Compound & Symmetry & Theory & Result \\
\hline
BaHfAg$_{4}$ & Cmmm, no. 65 & r2SCAN meta-GGA & volume 24.6 Å³ per atom \\
BeB$_{2}$ON$_{2}$ & P3m1, no. 156 & r2SCAN meta-GGA & net magnetic moment 0.00 μB per atom \\
Ca3CTe & Pm-3m & r2SCAN+rVV10 & formation energy -0.71 eV per atom \\
Zn$_{2}$TiTe$_{4}$ & P2$_{1}$/m, no. 11 & r2SCAN+rVV10 & formation energy -0.60 eV per atom \\
MnSb$_{2}$(100) & Pa-3, no. 205 & r2SCAN meta-GGA & surface energy 0.51 J/m² \\
BeMn$_{3}$O$_{4}$ & Pmn2$_{1}$, no. 31 & r2SCAN+U & density 4.36 g/cm³; energy above competing phases 44 meV/atom \\
Ge2WO5 & P-1 & r2SCAN meta-GGA & volume 12.1 Å³ per atom \\
HfN$_{2}$ & Pa-3, no. 205 & r2SCAN meta-GGA & net magnetic moment 0.00 μB per atom \\
ZnGa$_{2}$TiO$_{6}$ & Cm, no. 8 & r2SCAN meta-GGA & density 5.42 g/cm³; energy above competing phases 40 meV/atom; cohesive energy 5.25 eV/atom \\
NaAgF$_{2}$ & P3m1, no. 156 & GW (G0W0@HSE06) & calculated band gap 5.08 eV \\
Co$_{3}$Ni$_{3}$C & P31m, no. 157 & DFT (PBEsol) & shear modulus 80 GPa; Young's modulus 216 GPa \\
LiVO$_{2}$ & I4$_{1}$/amd, no. 141 & a test of r2SCAN+U's magnetic order (no splitting calculated) & mean altermagnetic splitting in HSE06 0.000 eV \\
K3Li2Ti2F11 & C2/m & r2SCAN+U & volume 12.8 Å³ per atom \\
TiFeAl & Cmcm, no. 63 & r2SCAN+DMFT at 600 K with a fixed double counting & magnetic ions' share of the states at the poorer edge of the gap by DMFT, taken as 0 if there is no gap or a wide band sets it 0.00 % \\
Ga2Al3O8 & C2/m & r2SCAN meta-GGA & density 4.57 g/cm³; energy above competing phases 93 meV/atom; cohesive energy 5.62 eV/atom; states at Fermi level 0.25 per eV per atom \\
ThNI & Pmmn & vdW-DF-cx & net magnetic moment 0.00 μB per atom \\
BaMn$_{3}$Se$_{4}$ & P3$_{1}$21, no. 152 & r2SCAN meta-GGA & formation energy -1.22 eV per atom \\
HfTi$_{8}$PbSi$_{2}$C$_{6}$ & P3m1, no. 156 & r2SCAN meta-GGA & shear modulus 110.6 GPa; Young's modulus 274 GPa \\
PoO$_{2}$ & Fm-3m, no. 225 & r2SCAN meta-GGA & bulk modulus 185 GPa \\
PdOsS3 & P63/mmc & r2SCAN+rVV10 & net magnetic moment 0.00 μB per atom \\
LiTiSCl$_{3}$ & P-31m, no. 162 & rev-vdW-DF2 & net magnetic moment 0.00 μB per atom \\
Ge$_{3}$WN$_{4}$ & Pmc2$_{1}$, no. 26 & r2SCAN meta-GGA & net magnetic moment 0.00 μB per atom \\
KInSe$_{2}$ & R-3m, no. 166 & r2SCAN meta-GGA & shear modulus 22 GPa; Young's modulus 56 GPa \\
Bi$_{2}$ZnTiO$_{6}$ & Cm, no. 8 & r2SCAN+D4 & calculated least direct gap 3.52 eV \\
Ca$_{2}$Cu$_{2}$S$_{3}$ & P6$_{3}$/mmc, no. 194 & r2SCAN meta-GGA & calculated least direct gap 2.00 eV \\
SnMo$_{2}$Se$_{5}$ & P2$_{1}$/m, no. 11 & r2SCAN+rVV10 & calculated band gap 0.00 eV \\
Sc$_{7}$Zr$_{2}$S$_{11}$ & P-1, no. 2 & r2SCAN meta-GGA & shear modulus 60 GPa; Young's modulus 148 GPa \\
Zr$_{6}$Ta$_{2}$NbC$_{2}$N$_{7}$ & R3m, no. 160 & r2SCAN meta-GGA & formation energy -1.57 eV per atom \\
SrAg$_{2}$S$_{2}$ & I4$_{1}$/amd, no. 141 & r2SCAN meta-GGA & calculated band gap 2.49 eV \\
ZrGaSi2 & P-1 & r2SCAN meta-GGA & net magnetic moment 0.00 μB per atom \\
PtSeO$_{5}$ & P3, no. 143 & r2SCAN+rVV10 & density 6.31 g/cm³; energy above competing phases 75 meV/atom; cohesive energy 3.86 eV/atom \\
CoCu$_{2}$GeAs$_{3}$ & C2/m, no. 12 & r2SCAN+rVV10 & volume 15.7 Å³ per atom \\